formula	system	method	remark	mean Born effective charge Z*aa of Al [e]	mean Born effective charge Z*bb of Al [e]	average dynamical effective charge of aluminum in the c direction [e]	mean Born effective charge Z*aa of Ti [e]	mean Born effective charge Z*bb of Ti [e]	average dynamical effective charge of titanium in the c direction [e]
rutile TiO2 with 1 Al for Ti and 1 F for O in 8 formula units	lowest arrangement found, (110) film clamped to the lattice of IrO2, space group Cm, the ideal rutile cell's axes a ≤ b	PBEsol on r2SCAN+rVV10 geometries	not checked against measurements	3.67	3.67	3.77	5.91	5.91	6.09